DFT results

NiCu2Al (No. 8), neutral missing Al atom (v_Al), 36 atoms per supercell, pure elements as reference; DFT (r2SCAN); formation energy 1.2 eV
Mg2Zn4S5Se (No. 8), neutral missing S atom (v_S) (site 5 of 5), 36 atoms per supercell, pure elements as reference; MACE-MPA-0+D3(BJ) (machine-learned potential); formation energy 4.0 eV
Sc4InGeC2 (No. 187), neutral Ge-on-C antisite (Ge_C), 32 atoms per supercell, pure elements as reference; DFT (PBEsol); formation energy 2.1 eV
In9SnBi2 (No. 123), neutral In-on-Bi antisite (In_Bi), 24 atoms per supercell, pure elements as reference; DFT (PBEsol) (remark: doubtful); formation energy -0.1 eV
Sn4As3S (No. 65), neutral missing As atom (v_As) (site 2 of 2), 32 atoms per supercell, pure elements as reference; vdW-DF2 (remark: doubtful: it includes the strain energy of another functional's geometry); formation energy -0.1 eV
In2Ga2S3Se3 (R3), neutral S vacancy, 40-atom cell, from the pure elements; DFT-LDA (remark: doubtful: it includes the strain energy of another functional's geometry); formation energy 2.4 eV
W5Mo7 (No. 10), neutral missing W atom (v_W) (site 3 of 4), 24-atom host supercell, W-rich regime; hybrid DFT (HSE06) (remark: doubtful: it includes the strain energy of another functional's geometry); formation energy 4.0 eV
Sr3Zn11 (No. 12), neutral interstitial O atom (O_i), 28-atom host supercell, Sr-rich regime; DFT (PBEsol); formation energy -3.3 eV